DFT results

Compound	Space group	System	Method	Remark	Result
polar orthorhombic HfO2	Pca21	substitutional Ta impurity at the Hf site, charge -2, spin 1/2, about C1 symmetry, nucleus: Ta with 6 O at 2.06 to 2.37 Å, part of the defect and with the most spin	r²SCAN on HSE06 geometries	this charge is never the stable one; the electron may be partly the host's own	net spin on the atom (in its Voronoi cell) 0.598 electrons
3C-SiC	F-43m	Au on Si's site, 3C polytype, charge +2, spin 1/2, about C3v symmetry, nucleus: Si with 4 C at 1.87 to 1.88 Å, 5.03 Å from the atom with the most spin, mean of 3 alike	HSE06	-	net spin on the atom (in its Voronoi cell) 0.012 electrons; net p spin on the atom (in its PAW sphere) 0.002 electrons; net d spin on the atom (in its PAW sphere) 0.004 electrons
monoclinic ZrO2	-	substitutional Cd impurity at the Zr site, charge -1, spin 1/2, about C1 symmetry, nucleus: Cd with 7 O at 2.16 to 2.48 Å, part of the defect, 2.48 Å from the atom with the most spin	DD-PBE0 on HSE06 geometries	this charge is never the stable one	net spin on the atom (in its Voronoi cell) 0.019 electrons
diamond cubic Si	Fd-3m	Sb on Si's site next to Se on Si's site, charge 0, spin 1/2, about C3v symmetry, nucleus: Si with 4 Si at 2.36 Å, 5.8 Å from the atom with the most spin, mean of 6 alike	DD-PBE0 on HSE06 geometries	probably depends on the cell's size	net spin on the atom (in its Voronoi cell) 0.007 electrons